Simulation summary

When an O atom (neighbours Ga at 1.86 Å (which has 4 O), Ga at 1.87 Å (3 O), Ga at 1.94 Å (4 O); 3.0 Å from the defect) at an O vacancy holding two H (charge +1; as H2; the missing O was bonded to 1 Ga and 2 Zn; nearest metals Ga at 1.8 Å, Zn at 2.6 Å, Zn at 2.8 Å, In at 3.1 Å and Ga at 3.7 Å) in amorphous InGaZnO4 of low density (4.75 g/cm³) is calculated with HSE06 on r2SCAN geometries (remark: a learned potential made the glass; the structure isn't a minimum in HSE06; this form is never the stable one in HSE06), the atomic s spin population ρs in the PAW sphere is 0.005 electrons and the spin-up minus spin-down p occupancy of the atom's PAW sphere is 0.053 electrons.